{"formula": "C2H6Cl5SeTa", "sg": "Cmc2_1, No. 36", "case": "pressurized to 0.5 GPa", "xc": "revM11", "calculated smallest direct gap [eV]": 8.588}